At the hybrid DFT (HSE06) level, Li3CaLuSiN4 (C2/m) shows a calculated VBM–CBM gap of 2.43 eV.

According to DFT (r2SCAN), AgPtRe (R-3m) has a D_calc of 17.39 g/cm3, an energy relative to competing phases of 79 meV/atom, an energy of cohesion of 5.44 eV/atom and a density of states at the Fermi level of 0.67 per eV per atom.